Computed values

r²SCAN on r²SCAN+rVV10 geometries run on CH3-functionalized a-SiO2 with 4.1 Si-CH3 sites per nm², C atom (in C2H4; bonded to 2 H and C, and to Si of the surface) of reacted C2H4 (turned into C3H7 (with CH3 from the slab, on Si)), coverage 0.69 per nm² (remark: one small patch, and a learned potential made the glass; other products may be lower) finished: C Bader charge (ground state) = -0.75 e, Bader charge on core-ionised C, counting the hole's positive charge = -1.38 e, screening electrons gained by the adsorbate with the core hole (Bader count, which overstates charge transfer) = 0.35
r²SCAN on r²SCAN+rVV10 geometries run on bare Ru(0001) surface, C atom (in C3H9Si; bonded to 3 H and Si, and to Ru of the surface; one of 2 alike) of reacted SiHMe3 (split into C3H9Si (on Ru) and H (on Ru)), coverage 0.99 per nm² (remark: other products may be lower) finished: C Bader charge (ground state) = -0.76 e, Bader charge on core-ionised C, counting the hole's positive charge = -1.38 e, screening electrons gained by the adsorbate with the core hole (Bader count, which overstates charge transfer) = 0.59